DFT results

1. polar orthorhombic hafnium oxide (Pca2₁, no. 29), N atom occupying an O lattice site neighboring a Zr atom occupying a Hf lattice site, net charge +1, oxygen site of coordination number 3, defect symmetry C1: HSE06 at r2SCAN's lattice (remark: the structure may be metastable in r2SCAN) N-O bond distance at the defect site 1.502 angstrom
2. cubic scandium oxide (Ia-3, no. 206), N atom occupying an O lattice site, charge state +2, C1 symmetry: RPBE at r2SCAN's lattice N-O bond distance at the defect site 1.385 angstrom
3. bixbyite In2O3 (Ia-3), Ga on In's site next to N on O's site, charge +2, C1 symmetry: r2SCAN N-O bond distance at the defect site 1.371 angstrom, net spin magnetic moment 1 μ_B
4. sapphire (alumina), Mg atom occupying an Al lattice site neighboring a N atom occupying an O lattice site, charge state +1, C1 symmetry: RPBE at r2SCAN's lattice N-O bond distance at the defect site 1.464 angstrom, interatomic distance d_Mg–O from the defect Mg, averaged over 2 adjacent O atoms 1.884 angstrom